Computed values

compound  symmetry  system  theory  remark  Os-rich equilibrium activation enthalpy of diffusion via V_Os, with its most stable site as the zero of energy [eV]  activation energy for Al-vacancy-mediated diffusion at equilibrium under Os-rich conditions, referenced to the most stable site [eV]  activation energy for Os-vacancy-mediated diffusion at equilibrium under Al-rich conditions, referenced to the most stable site [eV]  Al-rich equilibrium activation enthalpy of diffusion via V_Al, with its most stable site as the zero of energy [eV]
OsAl  Pm-3m  dissolved Cu, rich limits set by the pure elements or spontaneous vacancies, ignoring other compounds  RPBE on r2SCAN geometries  the same calculation in r2SCAN missed its lab check; this route is in doubt  3.90  6.10  3.17  8.28